Simulation summary

According to rev-vdW-DF2, hydrogen adatom on Si-terminated IrSi(011) (lattice axes b < a < c) bearing 8.9 preadsorbed I atoms per square nanometre (1.57 nm² cell) has a shortest adsorbate-to-substrate H–Ir bond distance of 1.60 Å.